Simulation summary

Crystal & Symmetry & Functional & Remark & Result \\
\hline
La2Au4Ga3Si & #115 & r²SCAN & - & atomic volume 20.6 Å3/atom \\
VNiRuRh & #47 & r²SCAN & - & color coordinate L* 88; CIE 1976 a* coordinate 0.00; color parameter b* 1; CIE 1976 a,b chroma 1 \\
Na2Sr2TeO6 & #12 & r²SCAN & - & Sr NQCC (absolute value) 69.3 MHz; highest ν_NQR(Sr) 11.4 MHz; EFG tensor eigenvalue Vzz for Te 1.76 ×10²¹ V/m²; tellurium electric field gradient (EFG) asymmetry parameter 0.28 \\
C8H5FeNO2S & #2 & r2SCAN+rVV10 & - & effective hole mass at 19 degrees from the direction perpendicular to the a–c plane 11 m₀; mh* at 19° from [1−10] 41 m₀ \\
Fe2C2N3H3F5 & C2/c & r²SCAN & - & iron 3d occupation number per atom 5.9; EF-referenced center of mass of the occupied Fe 3d partial DOS -4.75 eV; carbon 2p occupation number per atom 2.2; EF-referenced center of mass of the occupied C 2p partial DOS -7.11 eV; nitrogen 2p occupation number per atom 3.0; EF-referenced center of mass of the occupied N 2p partial DOS -6.20 eV \\
K2PbCu(NO2)6 & #69 & r2SCAN shifted to the HSE06 gap & - & theoretical onset–gap separation (E_onset − E_gap) 0.16 eV; direct-transition absorption onset at α = 10 × 10⁴ cm⁻¹ 3.42 eV; 589 nm absorption coefficient due to k-conserving transitions 0.00 per μm; photovoltaic efficiency limit of a 0.5 μm film from direct optical transitions 12.3 % \\
MnTiMoO6 & #102 & r2SCAN+U & - & Ti NQCC (absolute value) 27.5 MHz; highest ν_NQR(Ti) 5.65 MHz; EFG tensor eigenvalue Vzz for Mo 3.28 ×10²¹ V/m²; molybdenum electric field gradient (EFG) asymmetry parameter 0.73; Mo NQCC (absolute value) 1.74 MHz; highest ν_NQR(Mo) 0.482 MHz \\
BaCu2Sb2 & #139 & r²SCAN & - & density 7.10 g cm⁻³ \\
RbPuBr5 & #15 & r2SCAN+rVV10 shifted to the HSE06 gap & - & principal index of refraction at λ = 589 nm with vibration direction 23° from c 1.99; refractive index nb at 589 nm 2.35; refractive index at 589 nm in a direction 46° from the a axis 2.59 \\
C15H7NO3 & #4 & r2SCAN+rVV10 & - & electron band mass 2.80 m₀ \\
SrZnAs2 & I4/mmm & r²SCAN & metallic, and in good metals electrons carry most of the heat & B/G ratio 1.48; longitudinal wave velocity 4.36 km/s; shear-wave speed cs 2.60 km/s; average elastic wave velocity vm 2.88 km/s; Debye temperature 302 K; κph,min 0.66 W/(m K) \\
SrNiSn2 & #63 & r²SCAN & - & dNN(Ni–Sn) 2.51 Å; dNN(Sr–Sn) 3.44 Å \\
Mg2Mn3AlS8 & C2/m & r²SCAN & - & average Bader volume of Mg 6.4 Å^3; average Bader volume of Mn 10.2 Å^3; average Bader volume of Al 4.7 Å^3; average Bader volume of S 27.6 Å^3 \\
C17H18O5 & #5 & r2SCAN+rVV10 & - & atomic volume 8.9 Å3/atom \\
Y2MnPt4Al3 & #115 & r²SCAN & - & maximum integrated spin magnetization within an atomic sphere 3.82 μ_B \\
Y3Ni2Pd & #123 & r²SCAN & - & average QTAIM charge of Y 1.54 e; average QTAIM charge of Ni -1.53 e; average QTAIM charge of Pd -1.57 e \\